Computed values

We ran optB86b-vdW on r²SCAN geometries on Fe diffusion via vacancies in zirconium nitride (Fm-3m, no. 225) (N-site substitutional–vacancy pair, vacancy also on the N site) (remark: not checked against measurements; activation energies built on it missed their lab check) and found that its 3D migration barrier is 2.76 eV and its energy of the highest solute–vacancy exchange transition state above the lowest-energy solute–vacancy pair is 2.03 eV.
We ran optB86b-vdW on r²SCAN geometries on Sn diffusion via vacancies in Ru₂Al₃ (I4/mmm, no. 139) (Sn substituting for Ru together with an Ru vacancy as the initial state, whose lowest-energy solute-vacancy complex places Sn on an Al site) (remark: not checked against measurements; an upper bound; activation energies built on it missed their lab check) and found that its migration energy in the (001) plane is 3.43 eV, its upper bound on the barrier to 3D long-range migration, Em is 6.19 eV and its energy of the highest solute–vacancy exchange transition state above the lowest-energy solute–vacancy pair is 2.40 eV.
We ran RPBE on diffusion of the interstitial Cu along the Σ7 (321)[-111] symmetric tilt grain boundary in rock-salt TiN (remark: not checked against measurements; a path might leave an antisite behind; may depend on the cell's width) and found that its energy barrier to migration along [1-45] is 3.66 eV, its minimum migration barrier over directions, relative to the bulk value is 1.13 eV and its migration barrier in the easiest direction minus the bulk's, plus the segregation energy is -4.31 eV.
We ran PBEsol on r²SCAN geometries on Be hopping between interstitial positions in molybdenum disilicide (I4/mmm, no. 139) (remark: not checked against measurements) and found that its migration energy in the (001) plane is 2.96 eV and its 3D migration barrier is 2.98 eV.
When Cd migration by the vacancy mechanism in TiC (Fm-3m) (on C's site, paired with a vacancy of C) is calculated with PBEsol on r²SCAN geometries (remark: not checked against measurements; activation energies built on it missed their lab check), the 3D migration barrier is 3.10 eV and the energy of the highest solute–vacancy exchange transition state above the lowest-energy solute–vacancy pair is 1.99 eV.
We ran r2SCAN on diffusion of the interstitial F along the coincidence interface of tetragonal MoSi2(110) with Ti-terminated TiN(111) (near-coincidence 4:9 cell, rotated through 0.1°, TiN layer under 0.9% and 0.6% in-plane strain) (remark: this method missed its lab check; an idealized interface) and found that its energy barrier to migration along [-111] is 1.63 eV, its migration energy barrier for the in-plane direction perpendicular to [-111] is 1.63 eV, its minimum migration barrier over directions, relative to the bulk value is 1.16 eV and its migration barrier in the easiest direction minus the bulk's, plus the segregation energy is -2.96 eV.
We ran HSE06 on diffusion of the Zr_B-V_B complex in c-boron nitride (path: the lowest for long-range travel, charge -2) (remark: not checked against measurements) and found that its migration barrier is 5.24 eV, its activation volume for migration (positive when the barrier increases with pressure) is 1.2 Å^3, its biaxial strain sensitivity of the activation energy for migration, (001) plane, tension positive, signed minimum over orientations is -167 meV/%, its strain derivative of the migration barrier for biaxial strain in the (001) plane (tensile positive), maximum over orientations is 174 meV/%, its min. dE_m/dε over orientations (uniaxial stress ∥ [110], tensile ε > 0) is -231 meV/% and its (∂Em/∂ε)_max over orientations, uniaxial stress along [110], tension positive is 211 meV/%.
We ran r2SCAN on Mo hopping between interstitial positions in gallium arsenide (path: the lowest for long-range travel, charge 0) (remark: a change of spin could lower the barrier) and found that its migration barrier is 1.24 eV.
When diffusion of the interstitial B along the coincidence interface of Al3Sc(111) with O-terminated α-quartz SiO2(0001) (near-coincidence 3:4 cell, rotated through 30°, SiO₂ layer under 1.7% and 1.7% in-plane strain) is calculated with PBEsol (remark: the same calculation in r2SCAN missed its lab check; an idealized interface; some host atoms leave their sites in the lowest form; may depend on the cell's width; depends on the coverage, as the displaced atoms near their own image; a lower structure may exist), the energy barrier to migration along [10-1] is 1.68 eV, the energy barrier to migration along [-12-1] is 1.68 eV, the minimum migration barrier over directions, relative to the bulk value is 0.04 eV and the migration barrier in the easiest direction minus the bulk's, plus the segregation energy is -1.79 eV.
We ran r2SCAN on Bi diffusion via vacancies in niobium disilicide (P6₂22, no. 180) (Si-site substitutional–vacancy pair, vacancy also on the Si site) (remark: not checked against measurements; activation energies built on it missed their lab check) and found that its activation energy for migration in the [001] direction is 1.30 eV, its upper bound on the barrier to 3D long-range migration, Em is 1.47 eV and its energy of the highest solute–vacancy exchange transition state above the lowest-energy solute–vacancy pair is 0.59 eV.
When diffusion of the Co vacancy along the coincidence interface of B20 CoSi(001) with Ti(0001) (near-coincidence match 6:15, rotated through 0°, Ti layer strained in plane by 3.4% and -0.5%) is calculated with RPBE (remark: the same calculation in r2SCAN missed its lab check; an idealized interface; metastable, as the host can rebuild around the defect; not relaxed in its magnetic state; the interface was relaxed in a higher electronic state), the energy barrier to migration along [100] is 2.37 eV and the energy barrier to migration along [010] is 2.62 eV.
We ran r2SCAN on Fe migration by the vacancy mechanism in TaN (P-62m) (on Ta's site, paired with a vacancy of Ta) (remark: not checked against measurements; activation energies built on it missed their lab check) and found that its activation energy for migration in the [001] direction is 3.59 eV, its upper bound on the migration barrier within the (001) plane is 4.11 eV, its upper bound on the barrier to 3D long-range migration, Em is 5.08 eV and its energy of the highest solute–vacancy exchange transition state above the lowest-energy solute–vacancy pair is 2.67 eV.
We ran optB86b-vdW on r²SCAN geometries on Al migration by the interstitial mechanism in TiSi (Pnma) (axes b < c < a) (remark: not checked against measurements) and found that its activation energy for migration in the [100] direction is 2.11 eV, its 3D migration barrier is 2.14 eV, its formation energy of the highest transition state for Al migration, referenced to bulk Al is 6.22 eV, its true interstitial energy above the ground-state configuration on a host lattice site is 0.46 eV and its interstitial migration energy Em along a path that never takes a substitutional site is 1.68 eV.
We ran optB86b-vdW on r²SCAN geometries on Hf diffusion via vacancies in Ti₂AlC (P6₃/mmc, no. 194) (Al-site substitutional–vacancy pair, vacancy also on the Al site) (remark: not checked against measurements; an upper bound; activation energies built on it missed their lab check) and found that its migration energy in the (001) plane is 0.96 eV and its energy of the highest solute–vacancy exchange transition state above the lowest-energy solute–vacancy pair is 0.69 eV.
When Sb migration by the vacancy mechanism in Ti (P63/mmc) (on Ti's site, paired with a vacancy of Ti) is calculated with r2SCAN (remark: not checked against measurements), the migration energy in the (001) plane is 0.76 eV, the upper bound on the barrier to 3D long-range migration, Em is 1.16 eV, the energy of the highest solute–vacancy exchange transition state above the lowest-energy solute–vacancy pair is 0.76 eV and the binding energy of the solute–vacancy pair (positive values mean binding) is 0.31 eV.
When Ti hopping between interstitial positions in dimolybdenum carbide (Pbcn, no. 60) (axes a < c < b) is calculated with r2SCAN (remark: not checked against measurements), the activation energy for migration in the [001] direction is 1.02 eV, the 3D migration barrier is 1.16 eV and the formation energy of the highest transition state for Ti migration, referenced to bulk Ti is 5.14 eV.